Calculated properties

compound & case & method & remark & binding energy of occupied level 9, counted from the highest, with levels of like energy grouped [eV] & binding energy of occupied level 10, counted from the highest, with levels of like energy grouped [eV] \\
\hline
gaseous C6H6 & name: benzene & G0W0@ωB97X-D3(BJ)//ωB97X-D3(BJ) & not checked against measurements & 23.6 & 26.5 \\
gaseous CH2I2 & name: diiodomethane & G0W0@ωB97X-D3(BJ)//ωB97X-D3(BJ) & not checked against measurements & 21.6 & 24.5 \\